First-principles data

rhombohedral Rb<sub>2</sub>Au<sub>3</sub>Sb (R3m) was studied in DFT (PBE), where its atomic volume equals 35.0 Å³ per atom. Within r2SCAN meta-GGA, Pd3Si (R-3c) is found to have a calculated electronic band gap of 0.00 eV.